r²SCAN gives Ni substituting for Al in BaCaCuAl in R3m (1 in 7) a density of states within about 0.4 eV of the Fermi energy of 0.835 states/eV per atom.